DFT results

formula  space group  system  theory  magnetic moment [μB/atom]
orthorhombic chromium diarsenide(010) surface  No. 36  5.7 Å film  MS-B86bl  1.00
PtNi2  Cmcm  -  optB88-vdW  0.57